First-principles data

Formula & System & Theory & d(Ge–Ge) at the TS (bond formed) [Å] & d(Ge–Cl) at the TS (bond formed) [Å] & Transition-state interatomic distance of the Ge–Cl bond broken in the reaction [Å] & ν_i(TS), lower bound [1/cm] \\
\hline
Ge(111):Cl & reaction GeCl2(g) + Cl* → GeCl3* (insertion in a surface bond) at a surface Ge atom, 1.25 nm² supercell & r2SCAN+rVV10 & 2.75 & 2.37 & 2.55 & 118 \\